According to rev-vdW-DF2, CH3CH(CH)NC(CH3)N adsorbed on Co(0001) has a d(C_ads–Co_surf), shortest of 1.94 Å, a d(N_ads–Co_surf), shortest of 1.88 Å, a longest carbon-carbon bond length in the adsorbate of 1.54 Å and a maximum C-N bond length within the adsorbate of 1.49 Å.